Simulation summary

At the r²SCAN+rVV10 with HSE06 band edges level, P41212 TeO2(100) on Fm-3m BaTe(100) shows a barrier height for holes going from TeO2 to BaTe of -1.95 eV and a barrier height for electrons going from BaTe to TeO2 of 0.132 eV.

According to r²SCAN+rVV10, a MgB4 (100) (Pnma)/GaBO3 (10-14) (R-3c) junction has an interfacial work of separation of 1.08 J m⁻², a shortest nearest-neighbour distance across the interface of 1.96 Å and an interface dipole potential step ΔV of -0.789 eV.

At the DFT (r2SCAN) level, a (01-12)-oriented hexagonal perovskite Ba5Nb4O15 surface shows a surface energy σ of 0.88 J m⁻².

According to r²SCAN+rVV10, Fm-3m Cu(111) on R-3m CuCrO2(1-102) has a shortest nearest-neighbour distance across the interface of 2.01 Å and an interface dipole potential step ΔV of 0.775 eV.

At the r²SCAN+rVV10 level, a LiPd (10-10) (P-6m2)/InTe (100) (Fm-3m) junction shows an interfacial work of separation of 1.86 J m⁻², a shortest nearest-neighbour distance across the interface of 2.62 Å and a CPD of 0.0595 eV.

At the r²SCAN+rVV10 level, Pm-3m MgAg(100) on Fdd2 Sr3As4(110) (remark: this method failed a lab check: work of separation) shows an interfacial work of separation of 1.13 J m⁻².

At the r²SCAN+rVV10 with HSE06 band edges level, the NbAu2 (10-10) (P6/mmm)/GdVO4 (100) (I41/amd) contact (remark: this method failed a lab check: a barrier's change between two metals on one substrate; 4f levels left out) shows an n-SBH of 0.402 eV and a p-SBH of 4.06 eV.

At the r²SCAN+rVV10 with HSE06 band edges level, BaAu2O4 (112) (I41/a) on CdTe (110) (F-43m) shows a barrier height for holes going from BaAu2O4 to CdTe of -1.74 eV and a barrier height for electrons going from CdTe to BaAu2O4 of -0.0241 eV.